DFT results

| crystal | symmetry | method | result |
|---|---|---|---|
| AgOCN (silver cyanate) | P21/m | r2SCAN+rVV10 | rms displacement at 298 K (O, a) 0.206 Å; rms displacement at 298 K (O, b) 0.224 Å; rms displacement at 298 K (O, c) 0.174 Å; rms displacement at 298 K (N, a) 0.189 Å; rms displacement at 298 K (N, b) 0.175 Å; rms displacement at 298 K (N, c) 0.181 Å |
| GaPO3S | P1 | r²SCAN | rms displacement at 298 K (O, a) 0.110 Å; rms displacement at 298 K (O, b) 0.110 Å; rms displacement at 298 K (O, c) 0.119 Å; rms displacement at 298 K (S, a) 0.099 Å; rms displacement at 298 K (S, b) 0.182 Å; rms displacement at 298 K (S, c) 0.145 Å |
| HgCuAgSiS4 | I-4 | r²SCAN | rms displacement at 298 K (Ag, c) 0.172 Å; rms displacement at 298 K (Ag, perpendicular to c) 0.160 Å; rms displacement at 298 K (Cu, c) 0.132 Å; rms displacement at 298 K (Cu, perpendicular to c) 0.142 Å; rms displacement at 298 K (Hg, c) 0.172 Å; rms displacement at 298 K (Hg, perpendicular to c) 0.147 Å |
| Ga5As3S3 | Pmm2 | r²SCAN | rms displacement at 298 K (S, a) 0.116 Å; rms displacement at 298 K (S, b) 0.098 Å; rms displacement at 298 K (S, c) 0.103 Å |